First-principles data

compound  space group  system  functional  remark  result
hexagonal La2O3  P-3m1, No. 164  zirconium replacing lanthanum, μi = μi(pure element) for every species  HSE06  a lower state may be missing; a hybrid suits this metal reservoir poorly; not checked against measurements  formation energy with Fermi level in mid gap -0.22 eV; most stable charge with Fermi level in mid gap 1 e; formation energy with Fermi level at valence band top (charge +1) -2.86 eV
hydrogen-terminated silicon (111) surface (one H per topmost atom) after replacing 2.6 hydrogen atoms per square nanometer with chlorine  -  recoil ejection of Cl from the surface, Cl recoil perpendicular to and away from the surface, outermost site, 1 Cl–Si surface bond, cell area 1.15 nm², 0 K  r²SCAN molecular dynamics  this method missed its lab check on differences between elements' cohesive energies  threshold recoil energy 4.80 eV; ratio of the threshold recoil energy to the frozen-atom removal energy 1.16
gas-phase DEA reaction MoO2(NH2)2 + e⁻ → MoO(NH2)2 + O⁻  -  -  ωB97M-V//ωB97X-D3(BJ)  not checked against measurements; a ground state's spin is unsure  thermochemical threshold energy at 0 K 4.98 eV
H interstitial in 2:1:1 (In:Ga:Zn) amorphous In-Ga-Zn oxide  -  realization no. 7 of the 171-atom cell, electron chemical potential at the CBM, atomic reference ½H2  HSE06 (relaxed in HSE06)  a learned potential made the glass; not checked against measurements  formation energy at the most stable site (charge +1) -1.15 eV; formation energy at the most stable site (charge -1, counting only the hydride at -1) 0.60 eV
Hf0.5Zr0.5O2 (polar orthorhombic Pca2₁) doped with Ca on 3.12% of the cation sublattice and charge-balanced by vacancies on 1.56% of O sites  -  (111) film, -2% epitaxial strain, one Zr16Hf15CaO63 SQS supercell  r²SCAN+rVV10  -  effective coordination number of Ca 6.0; mean bond length of Ca 2.282 Å; effective coordination number of Hf 6.7; mean bond length of Hf 2.115 Å; effective coordination number of Zr 6.7; mean bond length of Zr 2.130 Å
[Ru(C2H6O2)(H2O)4]3+ (solvent: water)  -  octahedral, doublet, ligand bound by 2 alcohol OH, protonated at coordinated alcohol O ×2; ligand, in any protonation state: ethylene glycol  B3LYP-D4/C-PCM with no outer waters  -  O-H bond length of the most positive H 0.975 Å; zero-point energy 507.1 kJ/mol; coordination number of Ru 6
second intermediate in the aqueous cleavage of the Si-N bond of Si(NH2)2(OH)-NHSiH3 (a cluster model of silicon nitride) by F⁻ with NH4⁺  -  3 further explicit waters, etchant at 1 mol/L, its parts already together, associative path; at this point: adduct  ωB97M-V/SMD//B3LYP-D4  -  Si-N Wiberg bond order (bond to the leaving group) 0.75; intrinsic atomic orbital charge on the central Si 1.80 e; intrinsic atomic orbital charge on the leaving N -1.19 e; Si-F Wiberg bond order (new bond) 0.48
PdIn  Pm-3m  -  r²SCAN + SOC  not checked against measurements  electron-phonon coupling constant λ 0.496; transport electron-phonon coupling constant λ_tr 0.628; logarithmic average phonon energy ω_log 8.48 meV
overall reaction MoCl5(g) + (5/4) N2H4(g) = Mo(s) + (5/4) N2(g) + 5 HCl(g)  -  -  ωB97M-V with measured sublimation enthalpies  this method missed its lab check  reaction enthalpy at 298 K -2.07 eV
gas-phase dissociative electron attachment e⁻ + Zn(dmae) → Zn + dmae⁻  -  dmae: 2-dimethylaminoethoxo  B2GP-PLYP-D3(BJ)//ωB97X-D3(BJ)  not checked against measurements  thermochemical threshold energy at 0 K 0.00 eV
InEt3 adsorbed on amorphous InGaZnO4 with 6.9 OH per nm²  -  non-dissociative adsorption, θ = 0.86 nm⁻²  HSE06-D3//r²SCAN+rVV10  not checked against measurements; one small patch, and a learned potential made the glass; the surface is metastable, as it has a lower form  adsorption energy (negative if bound) -1.57 eV
α-Al2O3  R-3c, No. 167  defect pair of magnesium replacing aluminum and hydrogen at an interstitial site, charge-state-specific ground-state geometry  HSE06  the pair may not be bound; not checked against measurements  transition level above valence band (0/-2) 6.03 eV; pressure coefficient of the transition level's height above the valence band (0/-2) 13 meV/GPa; pressure coefficient of the transition level's depth below the conduction band (0/-2) 38 meV/GPa
cleavage of the Fe(OH)–O bond in gas-phase FeO(OH)  -  -  PBE0-D3(BJ)//ωB97X-D3(BJ)  not checked against measurements; a ground state's spin is unsure  bond dissociation energy at 0 K 4.38 eV
P21/c monoclinic phase of HfO2 with La dopants at 6.25% of cation sites and charge-neutralizing O vacancies at 1.56% of sites  -  film constrained in plane to the (111) net of the polar phase, biaxially strained by -3%, own lowest-energy orientation, alloy modeled by one Hf30La2O63 SQS  r²SCAN+rVV10  -  mean Bader charge of La 2.13 e; mean Bader charge of Hf 2.71 e; mean Bader charge of O -1.36 e
wurtzite AlN  -  silicon replacing nitrogen  DD-RSH-CAM  this method missed its lab check on levels  zero phonon line (electron capture at charge 0) 2.91 eV; relaxation energy (electron capture at charge 0) 0.71 eV; mean phonon energy (electron capture at charge 0) 80 meV; lower bound on the Huang Rhys factor (electron capture at charge 0) 8.9; classical barrier to nonradiative capture (electron capture at charge 0) 1.68 eV; emission peak if radiative (electron capture at charge 0) 2.19 eV
a-Al2O3/a-SiO2 stack  -  Si atom (bonded to 4 O at 1.58 to 1.66 Å; 0.3 Å into the amorphous Al2O3 from the interface) in a stack  HSE06 ΔSCF  atoms' shifts narrowly missed their lab check; one small model of the interface; the frozen core made Si's shifts 12% too large in test molecules; includes this model's interface dipole  core-level Si 2p binding-energy shift (relative to the mean line inside the amorphous SiO2) 1.16 eV